Calculated properties

Ta-doped InGaZnO4 (R3m, 11.1% of Ga sites substituted, 1.4×10²¹ cm⁻³), crystal with separate Ga and Zn layers, neutral dopants in a periodic supercell, undoped r2SCAN lattice parameters, Cs site symmetry, without SOC by TASK on r²SCAN geometries (remark: not checked against measurements; another form is close in energy, and other methods may prefer it) -> mean energy of the second-lowest Ta d level in the conduction band above the valence band edge 4.56 eV, bottom of the second-lowest Ta d level in the conduction band above the valence band edge 4.51 eV, top of the next-to-lowest Ta d band inside the conduction band, referenced to the VBM 4.74 eV, electron filling of the second-lowest Ta d-derived level in the conduction band 0.0 %, share on Ta of the second-lowest Ta d level in the conduction band 70 %